First-principles data

As5 Cd2 Ga1 S1 Si2 Zn1 in P1, #1 by HSEsol -> enthalpy of formation -0.34 eV/atom
Zr2CH2 in P-3m1, #164 by optB86b-vdW -> enthalpy of formation -0.88 eV/atom